First-principles data

Tl2MnSiSe4 in I-42m, no. 121, (100)-oriented surface, 4.0 Å thick film
functional: r²SCAN+rVV10
remark: not the ground state
net magnetic moment μ: 0.62 μB/atom

BaSr2Cu in R-3m, no. 166, (11-20)-oriented surface, 10.9 Å thick film
functional: LDA
remark: doubtful: it includes the strain energy of another functional's geometry
specific surface energy: 0.51 J/m2